Task: estimate the r2SCAN+rVV10 result for a polar Pca2_1 Hf0.5Zr0.5O2(001) slab between the (110) faces of two molybdenum electrodes shorted together (8 cation planes thick, ordered alloy, bcc Mo strained to fit the film, abrupt single-domain model, polarization counted from cubic fluorite, with 1/2 O added and 1/2 H added for each outermost cation at its top interface, polarized toward the top interface) (remark: not checked against measurements).
Answer: out-of-plane zero-field polarization of the structure in the film's middle (counted from cubic fluorite) 53.8 μC/cm², electric displacement field in the film's middle 53.5 μC/cm², out-of-plane strain in the film's middle (relative to the bulk at the same in-plane lattice) 0.0 % and mean out-of-plane polar cation-anion offset in the bulk 0.29 Å